DFT results

(31-43) twin boundary in A3 Zr; RPBE (remark: the same calculation in r2SCAN missed its lab check; may depend on the cell's size; the boundary is a wide layer); GB energy 0.605 J/m2